Calculated properties

| Formula | System | Functional | Remark | Result |
|---|---|---|---|---|
| α-cristobalite SiO2(101) with a single-silanol density of 4.9 nm⁻² | reaction O-SiH2(NEt2)* + H2 → O-SiH3* + HNEt2 (co-reactant's ligand exchange; following O-H* + SiH2(NEt2)2 → O-SiH2(NEt2)* + HNEt2; the grafted Si is bonded to one O of the surface), computational cell spanning 1.63 nm^2 | transition-state theory on HSE06-D3(BJ)//r2SCAN+rVV10 | r2SCAN+rVV10 missed its lab check on barriers; a lower path may exist | log10 of the reaction rate per free site (s⁻¹) from the gas phase at 1 Torr and 100 °C -20.2; log10 of the reaction rate per free site (s⁻¹) from the gas phase at 1 Torr and 200 °C -15.1; log10 of the reaction rate per free site (s⁻¹) from the gas phase at 1 Torr and 300 °C -11.8; log10 of the reaction rate per free site (s⁻¹) from the gas phase at 1 Torr and 400 °C -9.5 |
| 4H-SiC(000-1) slab whose top-layer C atoms are each capped with a single H | etch step H2O2(g) → H2O (near the surface, with no covalent bond to it) + O (on the site's neighbour Si and a further C), with the surface's Si-C parted (the first reaction of H2O2 near the C-Si back bond of (*Si)3CH), lateral cell size: 0.98 nm² | transition-state theory on rev-vdW-DF2//r2SCAN+rVV10 | r2SCAN+rVV10 missed its lab check on barriers; a structure isn't fully relaxed; another bond may react more easily; on the hexagonally stacked one of this polytype's two terraces | log10 of the reaction rate per free site in s⁻¹ from the gas phase at 1 Torr and 25 °C -19.3; log10 of the reaction rate per free site in s⁻¹ from the gas phase at 1 Torr and 250 °C -9.9; log10 of the reaction rate per free site in s⁻¹ from the gas phase at 1 Torr and 600 °C -4.7; base-10 logarithm of the first-order rate constant in s⁻¹ for reaction of the adsorbed reactant at 25 °C -12.7; base-10 logarithm of the first-order rate constant in s⁻¹ for reaction of the adsorbed reactant at 250 °C -2.4 |
| diamond(100)-(2×1), with one F on each dimer atom | etch step (*C)2(*CF)CF + F(g) → (*C)2CF2 + *CF• (F• breaking the C-C dimer bond), 1.01 nm² cell | transition-state theory on r2SCAN+rVV10 | this method missed its lab check on barriers; semilocal DFT tends to lower or remove radicals' barriers | log10 of the reaction rate per free site (s⁻¹) from the gas at 1 Torr and 25 °C -32.9; log10 of the reaction rate per free site (s⁻¹) from the gas at 1 Torr and 250 °C -17.2; log10 of the reaction rate per free site (s⁻¹) from the gas at 1 Torr and 600 °C -8.8; log10 of the first-order rate constant in s⁻¹ for reaction of the adsorbed reactant at 25 °C -27.0 |
| hydroxylated α-Al2O3(0001), with 15.3 bridging OH per nm² | reaction (O)2Al(OiPr)* + H2O → (O)2Al(OH)* + iPrOH (co-reactant's ligand exchange; following O-H* + AlMe2(OiPr) → O-AlMe(OiPr)* + CH4 and then O-H* + O-AlMe(OiPr)* → (O)2Al(OiPr)* + CH4; the grafted Al is bonded to two O and one OH of the surface), 1.37 nm² cell | transition-state theory on rev-vdW-DF2//r2SCAN+rVV10 | r2SCAN+rVV10 missed its lab check on barriers; the products lie above the transition state | log10 of the reaction rate per free site in s⁻¹ from the gas at 1 Torr and 100 °C 1.1; log10 of the reaction rate per free site in s⁻¹ from the gas at 1 Torr and 200 °C 1.2; log10 of the reaction rate per free site in s⁻¹ from the gas at 1 Torr and 300 °C 1.3; log10 of the reaction rate per free site in s⁻¹ from the gas at 1 Torr and 400 °C 1.4; log₁₀ of the first-order rate constant for reaction from the adsorbed state, in s⁻¹, at 100 °C 3.4; log₁₀ of the first-order rate constant for reaction from the adsorbed state, in s⁻¹, at 200 °C 5.3 |
| (2×1) Si(100) with one hydrogen atom chemisorbed on each atom of the surface dimers | etch step (*Si)2(*SiH)Si• + HCl(g) → (*Si)2(*SiH)SiCl + H(g) (the dangling bond taking Cl from HCl), lateral cell size: 1.18 nm² | transition-state theory on r2SCAN+rVV10 | this method missed its lab check on barriers; semilocal DFT tends to lower or remove radicals' barriers | log10 of the reaction rate per free site in s⁻¹ from the gas phase at 1 Torr and 25 °C -3.3; log10 of the reaction rate per free site in s⁻¹ from the gas phase at 1 Torr and 250 °C -0.1; log10 of the reaction rate per free site in s⁻¹ from the gas phase at 1 Torr and 600 °C 1.7; base-10 logarithm of the first-order rate constant in s⁻¹ for reaction of the adsorbed reactant at 25 °C 2.2; base-10 logarithm of the first-order rate constant in s⁻¹ for reaction of the adsorbed reactant at 250 °C 6.9 |
| clean AlN(11-20) | reaction AsH3(g) → AsH2* + H* (dissociative adsorption; AsH2 goes to the Al atom and H to the N atom) at two bonded surface atoms (bare Al and bare N), 1.07 nm² cell | transition-state theory on r2SCAN+rVV10 | this method missed its lab check on barriers; a higher saddle may lie on the way | log10 of the reaction rate per free site (s⁻¹) from the gas phase at 1 Torr and 1100 °C 2.6; log10 of the reaction rate per free site (s⁻¹) from the gas phase at 1 Torr and 1350 °C 2.8; log10 of the reaction rate per free site (s⁻¹) from the gas phase at 1 Torr and 1600 °C 2.9; log10 of the first-order rate constant in s⁻¹ for barrier crossing from the adsorbed state at 1100 °C 9.8; log10 of the first-order rate constant in s⁻¹ for barrier crossing from the adsorbed state at 1350 °C 10.3; log10 of the first-order rate constant in s⁻¹ for barrier crossing from the adsorbed state at 1600 °C 10.7 |
| bare Au(111) facet | reaction N2H4 → NHNH2* + H* (dissociative adsorption), 1.16 nm² simulation cell | transition-state theory on RPBE//r2SCAN+rVV10 | r2SCAN+rVV10 missed its lab check on barriers; this method's largest rise lies between other states | log10 of the reaction rate per free site in s⁻¹ from the gas at 1 Torr and 100 °C -15.3; log10 of the reaction rate per free site in s⁻¹ from the gas at 1 Torr and 200 °C -11.4; log10 of the reaction rate per free site in s⁻¹ from the gas at 1 Torr and 300 °C -8.9; log10 of the reaction rate per free site in s⁻¹ from the gas at 1 Torr and 400 °C -7.0 |
| otherwise Cl-terminated Ge(001)-(2×1) | reaction Si3H8(g) → Si2H5* + SiH3* (dissociative adsorption) at the two atoms of one dimer (bare Ge and bare Ge), 2.56 nm² simulation cell | transition-state theory on RPBE//r2SCAN+rVV10 | r2SCAN+rVV10 missed its lab check on barriers; one fragment hasn't reached its own site | log10 of the reaction rate per free site in s⁻¹ from the gas at 1 Torr and 300 °C -9.5 |